Simulation summary

Calculations on Ni2Nb2GeSi (P4mm) with HSE yield a calculated VBM–CBM gap of 0.00 eV.
Calculations on Hf2Te2Se5S3 (P1) with HSE06+D3(BJ) (remark: doubtful: it includes the strain energy of another functional's geometry) yield a ΔE_mix vs. C2/m HfTeSe4 and C2/m HfTeS4 of -3.038 meV atom⁻¹.
With MACE-MPA-0 (machine-learned potential), we obtain for Rb2PdAs2 (Cmcm) a volume of 31.9 Å³/atom.
Calculations on Al3Rh2Mn (P4/mmm) (ε_biax = +0.75% in the (001) plane) with GGA-PBEsol yield a magnetization M of 0.27 μB per atom.
With BEEF-vdW, we obtain for TiSiC2 (P-4m2) an elastic-constant Debye temperature TD of 633.7 K.
Calculations on SnAgSr (P63/mmc) with HSE yield an E_f of -0.48 eV/atom.
With r2SCAN+SOC, we obtain for InIr3 (Pm-3m) (remark: doubtful) an average vF of 2.941 10⁵ m/s.
With vdW-DF2, we obtain for In2Ca2S5 (P-3m1) (ε_biax = -1.6% in the (0001) plane) an E_strain of 3.943 meV atom⁻¹ and an average of the two in-plane principal stresses (tension taken as positive) of -1.433 GPa.
Calculations on PbSi3CGe3 (Pmm2) (ε_biax = +1.2% in the (100) plane) with PET-MAD-S 1.6 (machine-learned potential) (remark: without LO-TO splitting) yield an ω_max(Γ) of 730 cm⁻¹.
Calculations on SnTi3 (Pm-3n) with GGA-PBEsol (remark: doubtful) yield a λe-ph of 1.260 and a 300 K electron mean free path of 0.717 nm.
Calculations on ZnHgSeS (Cc) (uniaxially strained by +1.2% along [010]) with WC (remark: doubtful: the gap is so narrow that the bands may be crossed or inverted) yield a calculated direct band gap of 0.124 eV.
Calculations on In5N2P3 (R3m) with PET-MAD-S 1.6+D3(BJ) (machine-learned potential) yield an E_f of -0.12 eV/atom.